Calculated properties

DFT-PBEsol run on Zr5N2 (C2/c), interstitial Co finished: binding energy of one added Co atom = -0.77 eV, volume that one added Co atom takes up = 11.6 Å³, change of the cell's net moment with one Co atom added = 0.00 μB
r2SCAN+rVV10 run on P4S3I2 (P-1) finished: formation energy = -0.15 eV/atom
r2SCAN+rVV10 run on AgMg2InS4 (I-42m) finished: bulk modulus = 61 GPa
DFT-r2SCAN run on BaPd2Sb (Pnma) finished: volume = 24.2 Å³/atom
rev-vdW-DF2 run on monoclinic NbTe₃ (P2₁/m, #11) finished: volume = 27.1 Å³/atom
HSE06+D3 run on CdPSe2S (C2/m) finished: net magnetic moment = 0.00 μB/atom
DFT-r2SCAN run on trigonal LiNb₂Te₄ (P3m1, #156) finished: volume = 27.0 Å³/atom
DFT-r2SCAN run on (101̄) monoclinic CoLi₃Mn₂O₆ surface (C2, #5) finished: adsorption energy of H2O on a metal or metalloid ion = -0.51 eV, adsorption energy of CO on a metal or metalloid ion = -0.81 eV, adsorption energy of CO on a metal or metalloid ion less that of H2O = -0.30 eV
DFT-r2SCAN run on (101̄1) hexagonal AsRh₆Si₃Sr surface (P6̄m2, #187) finished: adsorption energy of CO by r2SCAN = -2.65 eV
DFT-HSE06 run on Ga4SnSb2Te (I-42m) finished: calculated least direct gap = 0.77 eV
the study of doping limits (r2SCAN+rVV10, against HSE06's band edges) run on tetragonal As₄BeMgSn₂ (I4̄, #82) finished: n-type doping limit below the conduction-band bottom = 0.01 eV, p-type doping limit above the valence-band top = 0.30 eV
r2SCAN+rVV10 run on La5Mo2O12 (C2/m) finished: volume = 15.2 Å³/atom